Calculated properties

C18H14F6N2 in P2_1/c by r2SCAN+rVV10 → nearest-neighbour C–H distance 1.08 Å, nearest-neighbour C–N distance 1.28 Å, nearest-neighbour C–F distance 1.35 Å, shortest C–C distance 1.39 Å
C8H4MnO4 in P2/c by r2SCAN+rVV10 → nearest-neighbour H–C distance 1.08 Å, nearest-neighbour C–O distance 1.25 Å, shortest C–C distance 1.39 Å, nearest-neighbour Mn–O distance 2.10 Å